First-principles data

* Si: the Si(001) surface with 3 Cl added and 2 Si removed, structure d80712: PBEsol energy difference ΔE with respect to the starting configuration 0.05 eV